DFT results

Task: estimate the r2SCAN result for interstitial N in MgAl2O4 spinel (Fd-3m).
Answer: distance between N and its nearest neighbor Al in the -3 charge state 1.76 angstrom